RPBE ΔSCF on r2SCAN+rVV10 geometries run on bare Ru(0001) slab, surface Ru atom (bonded to 9 Ru, and to Cl of the adsorbate; level with the adsorbate-free surface's top heavy atom; one of 3 alike) beside reacted SiCl2 (split into ClSi (on Ru) and Cl (on Ru)), adsorbed at an areal density of 0.99/nm² (remark: its lab check passed, but had no case like this; other products may be lower) finished: core-level Ru 3d5/2 binding energy (from the Fermi level, calibrated to one measured line) = 279.76 eV, core-level Ru 3d5/2 binding-energy shift (relative to the substrate's own line) = -0.24 eV